Calculated properties

Within r²SCAN, an O atom (neighbours Zn at 1.87 Å (which has 3 O), Zn at 2.02 Å (4 O), In at 2.13 Å (6 O); 2.38 Å from the defect) with the most spin in its sphere at interstitial H (charge 0; as H on metal; nearest metals Zn at 1.7 Å, Zn at 1.8 Å, Ga at 2.6 Å, Ga at 3.3 Å and Zn at 3.3 Å) in low-density amorphous InGaZnO4 (5.53 g/cm³) (remark: a learned potential made the glass; this form is never the stable one in HSE06) is found to have a s-projected atomic spin population (PAW sphere) of 0.007 electrons and a p-orbital spin population in the atom's PAW sphere of 0.260 electrons.